Computed values

1. orthorhombic Sc2CoAs (Amm2, #38), (010) surface plane, 10.7 Å film: PBEsol+DMFT largest lasting moment of a d shell in the paramagnet 0.945 μB, largest instantaneous moment of a d shell 1.597 μB, mass enhancement of the quasiparticles 1.792
2. Mn4Co5Ni (P4/mmm): PBEsol+DMFT largest lasting moment of a d shell in the paramagnet 3.116 μB, largest instantaneous moment of a d shell 3.377 μB
3. HfZrFe4 (F-43m): PBEsol+DMFT largest lasting moment of a d shell in the paramagnet 0.959 μB, largest instantaneous moment of a d shell 2.040 μB
4. hexagonal Sc3Pd2In3 (P-62m, #189), neutral palladium-site vacancy (V_Pd), 24-atom cell: PBEsol+DMFT largest lasting moment of a d shell in the paramagnet 0.013 μB, largest instantaneous moment of a d shell 0.754 μB